Calculated properties

* TlPd$_{6}$Sr$_{2}$ in C2/m, No. 12: r2SCAN crystallographic density D$_{x}$ 9.17 g/cm³, E$_{coh}$ 3.85 eV per atom, Fermi-level density of states 0.314 per eV per atom
* ordered AgI$_{0.5}$Cl$_{0.5}$ in R$\bar{3}$m, No. 166: HSE06 calculated direct band gap 1.73 eV
* SnLuBaS in Cmcm, No. 63: r2SCAN crystallographic density D$_{x}$ 6.65 g/cm³, E$_{coh}$ 4.65 eV per atom, Fermi-level density of states 0.321 per eV per atom
* BiI$_{2}$O$_{6}$Cl in C2, No. 5: HSE06 calculated band gap 3.84 eV
* Si: the Si(001) surface with 1 Cl, 2 F and 1 H added, structure 5ad541: our DFT code (PBEsol) ΔE vs. initial structure -1.77 eV
* GaIr$_{2}$B$_{2}$ in I4/mmm, No. 139: PBE crystallographic density D$_{x}$ 13.56 g/cm³, ΔE vs. competing phases -7 meV/atom, E$_{coh}$ 6.23 eV per atom, Fermi-level density of states 0.36 per eV per atom
* ThGeTe in I4/mmm, No. 139: r²SCAN+rVV10 formation energy per atom -1.15 eV per atom
* HfScNaO$_{4}$ in Pmc2$_{1}$, No. 26: r2SCAN crystallographic density D$_{x}$ 6.11 g/cm³, ΔE vs. competing phases 10 meV/atom, E$_{coh}$ 6.66 eV per atom
* Cu$_{3}$La$_{2}$As$_{3}$ in P6$_{3}$22, No. 182: HSE06 calculated direct band gap 0.82 eV
* SnS, doped with 10^19.55 cm⁻³ Na, grown at 500 °C with anion share 1: HSE (33% exact exchange) defect energies in mass action (remark: in holes, at the solubility limit) log10 doping limit (cm⁻³) 19.78
* Ni$_{3}$Dy$_{2}$B$_{6}$ in Cmmm, No. 65: r2SCAN formation energy per atom -0.62 eV per atom
* Ca$_{2}$Pb (dicalcium plumbide) in Pnma, No. 62, (100) surface: rev-vdW-DF2 γ$_{surf}$ 0.70 J/m^2
* PbCa$_{3}$ in Pm$\bar{3}$m, No. 221, (110) surface: PBE γ$_{surf}$ 0.55 J/m^2
* electron-doped Br/Si$_{3}$/CH3 (2.2e13 cm⁻², strain −2.5%): our DFT code (LDA, rigid bands) Stark contribution to the band-gap shift 21 meV, gate voltage V$_{g}$ 1.49 V, capacitance equivalent thickness 1.43 nm
* AgLi$_{5}$O$_{3}$ in C2/m, No. 12: r2SCAN formation energy per atom -1.66 eV per atom
* RhSn2 in I4/mcm, (110) surface: RPBE oxygen adsorption energy calculated with the RPBE functional 0.90 eV, E$_{ads}$ of CO (RPBE) -0.72 eV, RPBE-calculated ΔE$_{ads}$(O) − ΔE$_{ads}$(CO) 1.61 eV
* Hf in Cu at 175 °C and −1.5 GPa: PBEsol (remark: positive pressure is hydrostatic tension) solute-vacancy binding energy E$_{b}$ 0.257 eV, barrier for the solute jump into a neighboring vacancy 0.266 eV, ΔV$_{rel}$(solute) 10.5 Å³
* Be-doped GaAs (10^19.3 cm⁻³) grown at 500 °C with an anion share of 1: VASP (PBEsol with hybrid band edges) (remark: in holes, at the solubility limit) log10 doping limit (cm⁻³) 18.97
* Li$_{3}$OI in P6$_{3}$/mmc, No. 194: r²SCAN+rVV10 atomic volume 17.6 Å³/atom
* AlSr$_{3}$O$_{4}$F in I4/mcm, No. 140: r2SCAN crystallographic density D$_{x}$ 4.87 g/cm³, ΔE vs. competing phases -30 meV/atom, E$_{coh}$ 5.71 eV per atom
* Pt$_{2}$Y$_{2}$Gd$_{3}$Sb in I$\bar{4}$2m, No. 121: r2SCAN (remark: the magnetic order is undecided) net spin moment 2.84 μ_B/atom
* Li$_{2}$GeTeO$_{6}$ in R3, No. 146: r2SCAN formation energy per atom -1.68 eV per atom
* NaLa2H2S2 in R-3m: r2SCAN formation energy per atom -1.51 eV per atom
* Sn$_{2}$Ba in P$\bar{3}$m1, No. 164, (01$\bar{1}$1) surface: PBE γ$_{surf}$ 0.41 J/m^2